First-principles data

formula  space group  case  functional  remark  result
MgZn3O4  P3m1  V(Zn)⁰ (site 3 of 3), calculated in a cell of 32 atoms  PBE+D4  doubtful: the moment doesn't fit the electron count, so bands are partly filled on this k-mesh  net spin magnetisation per cell 1.74 μ_B; maximum atom-resolved spin moment 0.320 μ_B
willemite-II Si3N4  I-43d  O substituting for N, 6.25% O  RPBE  doubtful  net spin magnetisation per cell 0.343 μ_B; maximum atom-resolved spin moment 0.037 μ_B
Cd5S3Se2  Cm  Bi(Se) (site 2 of 2), 16.7% Bi-doped  PBE  doubtful  net spin magnetisation per cell 0.333 μ_B; maximum atom-resolved spin moment 0.068 μ_B
WTiS2Te2  P-6m2  Ti(Te)⁰, calculated in a cell of 24 atoms  PBE+D3(BJ)  doubtful  net spin magnetisation per cell 0.317 μ_B
Li3Co2VO6  C2/m  v(Li)⁰ (site 2 of 2), calculated in a cell of 24 atoms  PBEsol  -  net spin magnetisation per cell 3 μ_B; maximum atom-resolved spin moment 1.259 μ_B
MgBe4SSe4  Imm2  P(S), 1 in every 5 substituted  PBE  -  net spin magnetisation per cell 1.002 μ_B; maximum atom-resolved spin moment 0.265 μ_B
HfSiO4  F-43m  Al substituting for Hf, 1 in 4  PBE  -  net spin magnetisation per cell 1 μ_B; maximum atom-resolved spin moment 0.085 μ_B
Zr2O2TeS  P21  N(S), 1 in every 4 substituted  PBE  doubtful  net spin magnetisation per cell 0.349 μ_B; maximum atom-resolved spin moment 0.067 μ_B